| formula | symmetry | functional | magnetic moment per atom [μB/atom] |
|---|---|---|---|
| WCl2F | Cmcm | r²SCAN+U+rVV10 | 0.00 |